At the HSE06 (relaxed in HSE06) level, Cl on O's site in amorphous In-Ga oxide (In:Ga = 2:1) (remark: a learned potential made the glass; not checked against measurements; only 4 of 8 sites gave a value; the sites that gave a value needn't be typical; some of the neutral vacancies are shallow in r2SCAN, and may ionise in a larger cell) shows a standard deviation over sites of the Fermi level, counted upwards from the conduction band minimum, at which the ion takes two electrons and parts into a neutral O vacancy and a distant ion (charge +1) of 0.34 eV.